First-principles data

HSE06 gives GeTcO4 (Cmmm, no. 65) a calculated band gap of 2.6 eV.

r2SCAN+rVV10 gives SiS2 (Pmc21, no. 26) (NSP calculation) a calculated minimum vertical gap between the valence and conduction bands of 2.45 eV.

r²SCAN predicts that Cu2MnTe2 (P-3m1, no. 164) has a mass per unit volume of 6.82 g/cc and a cohesive energy of 3.29 eV per atom.

r²SCAN predicts that MnRuAs (Pnma, no. 62) has a calculated band gap of 0.0 eV.

r²SCAN gives OsGaAl (Fdd2, no. 43) an E_f of -0.4 eV per atom.

r²SCAN predicts that TbFe2SiC (Cmcm, no. 63) (remark: 4f moments left out) has a magnetization M of 0.0 μB per atom.

r²SCAN gives LiCu5Al6Te12 (C2, no. 5) a mass per unit volume of 5.03 g/cc, a formation energy ΔE_cp relative to the most competing phases of 4 meV per atom and a cohesive energy of 3.40 eV per atom.

r²SCAN gives BaYO(BO3) (Pmma, no. 51) a calculated minimum vertical gap between the valence and conduction bands of 3.23 eV.

r²SCAN gives Co3Ni (Pm-3m) an E_f of 0.0 eV per atom.

r²SCAN predicts that LiP (P21/c, no. 14) has a magnetization M of 0.0 μB per atom.

r²SCAN gives HfTa2 (I4/mmm, no. 139) a mass per unit volume of 15.37 g/cc, a cohesive energy of 7.33 eV per atom and a DOS at E_F of 1.217 per eV per atom.

r2SCAN+rVV10 predicts that AgGaTeI2 (Cm, no. 8) has a magnetization M of 0.0 μB per atom.

r²SCAN predicts that a (111)-oriented Mn3Ni24Ge4Sb surface (Pm-3m, no. 221) has an E_surf of 1.8 J/m^2.

r2SCAN+rVV10 gives Ge5OSe4 (P-3, no. 147) a V/N of 22 Å³/atom.

r2SCAN+rVV10 gives SnMo3SiN5 (P-3) a magnetization M of 0.0 μB per atom.

r2SCAN+rVV10 predicts that Sr2Ag2BiAs (Pmmn, no. 59) has an E_f of -0.8 eV per atom.

r²SCAN predicts that ordered Sr0.5Ca0.5Ru2As2 (Cmmm, no. 65) has a mass per unit volume of 7.30 g/cc, a cohesive energy of 4.80 eV per atom and a DOS at E_F of 0.312 per eV per atom.

r2SCAN+U gives FeSi2O6 (C2) a V/N of 14 Å³/atom.

r2SCAN+U predicts that Ti2GeO3 (Imm2) has a maximum magnetic moment on an individual atom of 0.67 Bohr magnetons, a saturation magnetic polarisation J_s of 0.00 T and an abs(P(E_F)) of 0.00 %.

r2SCAN+U predicts that Ni2V2O7 (C2/c) has a maximum magnetic moment on an individual atom of 1.67 Bohr magnetons, a saturation magnetic polarisation J_s of 0.00 T and an energy change from FM to the most stable non-FM ordering of -4 meV per magnetic atom.

r²SCAN gives MgHfVN3 (C2/m) a mass per unit volume of 7.91 g/cc, a formation energy ΔE_cp relative to the most competing phases of 66 meV per atom, a cohesive energy of 6.02 eV per atom and a DOS at E_F of 0.07 per eV per atom.

r²SCAN predicts that Nb5Si2 (P-1, no. 2) has a magnetization M of 0.0 μB per atom.

r²SCAN gives VCrAl (I4mm, no. 107) a V/N of 14 Å³/atom.

r²SCAN predicts that NaAuF2 (R-3m, no. 166) has an E_f of -1.9 eV per atom.

r²SCAN predicts that FePt2 (I4/mmm) has a magnetization μ_0M (r2SCAN) of 1.06 T, a magnetic anisotropy field μ₀H_K calculated self-consistently with r²SCAN of 6.3 T, a (BH)max upper limit (r2SCAN, self-consistent) of 225 kJ/m³ and a self-consistent r2SCAN magnetic hardness parameter of 1.72.

r2SCAN+rVV10 predicts that Ga2TaSe5 (P1) has a mass per unit volume of 6.15 g/cc, a formation energy ΔE_cp relative to the most competing phases of 61 meV per atom, a cohesive energy of 4.21 eV per atom and a DOS at E_F of 0.25 per eV per atom.

r²SCAN predicts that Ba2RuO6 (Cm) (remark: the magnetic order is undecided) has a maximum magnetic moment on an individual atom of 0.94 Bohr magnetons, a saturation magnetic polarisation J_s of 0.12 T, an abs(P(E_F)) of 100 % and an energy change from FM to the most stable non-FM ordering of 4 meV per magnetic atom.

r²SCAN gives the (20-1) surface of BeV2O6 (C2) a valence band maximum below the vacuum level of 9.1 eV.

r²SCAN predicts that a (10-11)-oriented TiMoN2 surface (P63/mmc, no. 194) has a workfunction of 2.9 eV.

r²SCAN predicts that Hf3In2Ga (Pbcm) has an E_f of -0.3 eV per atom.

r2SCAN+DMFT at 600 K with a fixed double counting, paramagnetic predicts that MnRhAl2 (I4/mmm, no. 139) (double counting: fixed, bands: r2scan, kelvin: 600) has an E_g (DMFT, paramagnetic) of 0.0 eV, a largest long-lived local moment of the paramagnet along a single axis from dynamical mean-field theory of 1.96 Bohr magnetons and a largest equal-time local moment ⟨m_z²⟩^(1/2) from dynamical mean-field theory (DMFT) of 2.48 Bohr magnetons.

rev-vdW-DF2 predicts that Cs2Sn2Se3 (P213) has a mass per unit volume of 4.79 g/cc.